First-principles data

the SrSn(010)/Ni₂In₃(101̄0) interface was studied in r²SCAN+rVV10, where its work of separation equals 1.79 J/m², its shortest distance across equals 2.68 Å and its contact potential equals -2.17 eV.
Within r²SCAN+rVV10 with HSE06 band edges, WSe₂(0001) on NaYS₂(101̄4) is found to have a valence offset (film less substrate) of 0.724 eV and a conduction offset (film less substrate) of -1.04 eV.
P63/mmc Co(10-11) on Pmc21 AlGaN2(010) [wurtzite (10-10)] was studied in r²SCAN+rVV10 with HSE06 band edges (remark: this method failed a lab check: a barrier's change between two metals on one substrate), where its electron barrier equals 1.94 eV and its hole barrier equals 2.44 eV.
1L-ZrSeS/1L-MgAl₂Se₄ was studied in r²SCAN+rVV10 with HSE06 band edges (remark: unreliable, as it has next to no gap; this method failed a lab check: barrier for holes), where its hole barrier from the lower sheet into the upper equals 0.782 eV.
Within r²SCAN+rVV10, the cubic ZrO₂(110)/Bi₄Si₃O₁₂(110) interface is found to have a work of separation of 1.52 J/m², a shortest distance across of 2.05 Å and an interface dipole of -1.22 eV.
amorphous La0.8Si0.2O1.6 on GaN was studied in r²SCAN with hybrid band edges (remark: a learned potential made the glass; this method failed a lab check: barrier for electrons), where its electron barrier equals 2.27 eV.
Fm-3m Cu(100) on P2/c InNbO4(010) was studied in r²SCAN+rVV10 (remark: this method failed a lab check: work of separation), where its work of separation equals 1.45 J/m².
Within r²SCAN+rVV10, P63/mmc Cr2AlC(10-10) on F-43m TiNiSn(110) (remark: this method failed a lab check: work of separation) is found to have a work of separation of 2.74 J/m².